wurtzite GaN (space group P63mc), Ca on Ga's site next to Zn on Ga's site, charge -1, spin 1/2, about Cs symmetry, nucleus: Ga with 4 N at 1.94 to 1.95 Å, 3.35 Å from the atom with the most spin; HSE; ⁶⁹Ga quadrupole coupling constant 3.98 MHz; asymmetry parameter η 0.08; integrated spin magnetization in the atom's Voronoi volume -0.002 electrons; spin-up minus spin-down p occupation in the atom's PAW sphere -0.001 electrons
beta-Ga2O3 (space group C2/m), Ca on Ga's site next to Hf on Ga's site, charge +1, spin 1/2, on the Ga site with 6 O at a mean 2.00 Å and the Ga site with 6 O at a mean 2.00 Å, about C1 symmetry, nucleus: Ga with 6 O at 1.93 to 2.07 Å, 2.07 Å from the atom with the most spin; r²SCAN on HSE06 geometries; ⁶⁹Ga quadrupole coupling constant 12.5 MHz; integrated spin magnetization in the atom's Voronoi volume -0.006 electrons